Calculated properties

According to LDA, the (010) face of monoclinic strontium scandium copper telluride (SrScCuTe3) (space group P2_1/m) (t_film = 6.3 Å) has an electron affinity of 4.1 eV.
At the PBEsol level, tetragonal Ti2MoMn3 intermetallic (space group P4/mmm) shows an a-axis lattice constant of 2.943 Å, a lattice parameter c of 8.834 Å, a ρ of 7.739 g/cm³, a mean NN distance of 2.533 Å and a shortest interatomic distance d_min of 2.532 Å.
At the PBEsol level, tetragonal Rh3BSn (space group I4/mcm) shows a softest optical mode frequency at q = 0 (negative if unstable) of 70.52 cm⁻¹.
At the PBEsol level, tetragonal MnFe7 intermetallic (space group I4/mmm) shows an incompressibility of 233 GPa.
At the HSE06 level, the (11-20) face of rhombohedral Fe2PtNi intermetallic (space group R-3m) (t_film = 3.9 Å) shows a vacuum work function of 4.5 eV.
According to r²SCAN, tetragonal TaMo2 intermetallic (space group I4/mmm) has an a-axis lattice constant of 3.189 Å and a lattice parameter c of 9.626 Å.
According to r2SCAN+SOC, rhombohedral Nb24Te7Br (space group R3) (closely spaced dopants) (remark: doubtful: it includes the strain energy of another functional's geometry) has a binding energy Eb of the defect pair (negative for attraction) of -0.028 eV.
According to PBEsol, rhombohedral CuGeAsTe (space group R3m) has a DOS near EF (about ±0.4 eV) of 0.295 states/eV per atom.
At the optPBE-vdW level, Bi_{Pt} in hexagonal Pt3In2 intermetallic (space group P6_3/mmc) (on 1 of 24 sublattice sites) (remark: doubtful: it includes the strain energy of another functional's geometry) shows an energy of substitution of 1.8 eV.
According to r²SCAN, the (001) face of alpha-cristobalite SiO2 (space group P4_12_12) (t_film = 8.8 Å) has a surface energy γ of 2.2 J/m^2. Experimentally, SiO2 (phase not stated) has a mean surface energy of 0.307 J/m² (silica).
At the PBEsol level, orthorhombic In2STe2 (space group Fdd2) shows a calculated max. energy gap near EF of 1.062 eV and a calculated highest occupied to lowest unoccupied eigenvalue gap of 1.062 eV.
At the r²SCAN level, neutral O_{i} in rhombohedral Hf3Rh4In intermetallic (space group R-3m) (32-atom cell, chemical potentials of the pure elements) shows a ΔEf of -3.2 eV.
At the HSE12 level, trigonal magnesium vanadium iodide (Mg2VI6) (space group P-31m) shows a calculated energy band gap of 4.4 eV.
According to HSE06, neutral V_{Rb} (7-fold site) in glaserite-type LuRb3P2O8 (42-atom cell, chemical potentials of the pure elements) (remark: doubtful: it includes the strain energy of another functional's geometry) has a ΔEf of 5.0 eV.
At the PBEsol level, rhombohedral Bi3Ga2AlCs3H3 (space group R3) shows an enthalpy of formation of -0.3 eV per atom.
According to PET-MAD-S 1.6 (machine-learned potential), LuPb2 (space group I4/mmm) (remark: doubtful: it relaxed to a cell whose proportions differ from the given one's by over 8%) has an enthalpy of formation of -0.2 eV per atom.
At the PET-MAD-S 1.6 (machine-learned potential) level, hexagonal Ti4SiN3 (space group P6_3/mmc) shows an elastic constant C44 of 167.8 GPa and a Voigt-Reuss-Hill Poisson ratio ν_VRH of 0.236.
At the r²SCAN level, P_{S} (next to 2 Hg and 4 Mg) in orthorhombic magnesium mercury sulfide (Mg3HgS4) (space group Cmmm) (on 1 of 16 sublattice sites) (remark: doubtful: the moment doesn't fit the electron count, so bands are partly filled on this k-mesh) shows a total spin magnetic moment of the cell of 0.556 μ_B and a maximum site-projected spin moment of 0.120 μ_B.
At the LDA level, the (001) face of tetragonal scandium tin telluride (ScSnTe) (space group P4/nmm) (t_film = 8.8 Å) shows a vacuum work function of 5.0 eV.
At the LDA level, the (010) surface of Ti2Se3 (space group P21/m) (3.5 Å film) (remark: doubtful: it includes the strain energy of another functional's geometry) shows a surface energy γ of 0.8 J/m^2.
At the optB88-vdW level, neutral V_{Y} in cubic MgYCu4 intermetallic (space group F-43m) (calculated in a cell of 24 atoms) shows a DOS near EF (about ±0.4 eV) of 0.500 states/eV per atom.
At the rev-vdW-DF2 level, Nb substituting for Zr in Hf2ZrC2 (space group R-3m) (1 in 7) shows a DOS near EF (about ±0.4 eV) of 0.471 states/eV per atom.
At the BEEF-vdW level, cubic Laves phase Al2Tb shows a DOS near EF (about ±0.4 eV) of 1.852 states/eV per atom, a degree of spin polarisation around EF of -71.60 % and a maximum site-projected spin moment of 5.753 μ_B.
At the r²SCAN level, Sr3Ca3V4O14 (space group Cmmm) shows a mean Ca–neighbor distance (9 nearest neighbors) of 2.626 Å.
At the HISS level, the (010) face of orthorhombic Ag2SiSeTe2 (space group Cmc2_1) (t_film = 11.1 Å) shows an electron affinity of 3.9 eV.
According to LDA, a sheet of Sn3Se2S4 has a valence band maximum below the vacuum level of 6.6 eV.
According to HSE06, neutral Cu_{Zn} (10-fold site) in monoclinic Cu4Zn8Sn intermetallic (space group C2/m) (calculated in a cell of 26 atoms) has a DOS near EF (about ±0.4 eV) of 0.250 states/eV per atom.
According to r²SCAN, Co_{Zn} in Al2ZnO4 spinel (space group Fd-3m) (on 1 of 4 sublattice sites) has an energy of substitution of 1.2 eV.
At the HSE12s level, the (11-20) surface of FrLuSe2 (space group R-3m) (4.1 Å film) shows a valence band maximum below the vacuum level of 5.4 eV.
According to SevenNet-0 (machine-learned potential), rhombohedral PtPdNi2 intermetallic (space group R3m) has a mean atomic volume of 13 Å3/atom.
According to sX-LDA, Bi_{Sn} in a sheet of hafnium tin sulfide (HfSn2S6) (on 1 of 8 sublattice sites) has a calculated max. energy gap near EF of 0.693 eV and a maximum site-projected spin moment of 0.099 μ_B.
According to optB86b-vdW, Te_{Se} in a sheet of Ni2SeS3 (on 1 of 6 sublattice sites) has a calculated max. energy gap near EF of 0.212 eV and a calculated highest occupied to lowest unoccupied eigenvalue gap of 0.212 eV.